First-principles data

Mn2 Nb3 O12 V1 (space group Pc) was studied in r²SCAN+U shifted to the HSE06 gap, where its calculated absorption onset relative to the band gap equals 0.04 eV, its direct absorption onset at α = 10 μm⁻¹ equals 2.88 eV, its direct contribution to the absorption coefficient at 589 nm equals 0.00 per μm and its ideal PCE at 0.5 μm absorber thickness (direct transitions only) equals 14.1 %.